Simulation summary

the aqueous cleavage of the Si-Si bond of Si(OH)-Si at a corner of a ten-atom cage cut from silicon and capped with H, as on a (111) face (a cluster model of silicon) by F⁻ with NH4⁺, 3 further explicit waters, etchant at 1 mol/L, its parts already together, associative path by ωB97M-V/SMD//B3LYP-D4 (remark: this method missed its lab check) -> gas-phase ΔEel part of the activation Gibbs energy at 25 °C -22.2 kJ mol⁻¹, solvation part of ΔG_act (continuum model, T = 25 °C) 38.9 kJ mol⁻¹, ΔZPE‡ at 25 °C -5.2 kJ mol⁻¹, thermal enthalpy component of the free energy barrier at 25 °C 0.1 kJ mol⁻¹, −TΔS‡ at 25 °C 56.6 kJ mol⁻¹
OH⁻-mediated Si–Ge bond scission in the SiGe model cluster SiF3-Ge(GeH3)3 in water, 3 extra explicit H2O, [etchant] = 1 M, associative pathway by ωB97M-V/SMD//B3LYP-D4 (remark: this method missed its lab check; rough, as its top isn't a saddle; ωB97M-V's barriers for Ge and SiGe are far above those from measured etch rates) -> gas-phase ΔEel part of the activation Gibbs energy at 25 °C -22.8 kJ mol⁻¹, solvation part of ΔG_act (continuum model, T = 25 °C) -2.1 kJ mol⁻¹, ΔZPE‡ at 25 °C 6.3 kJ mol⁻¹, thermal enthalpy component of the free energy barrier at 25 °C 0.2 kJ mol⁻¹, −TΔS‡ at 25 °C 55.8 kJ mol⁻¹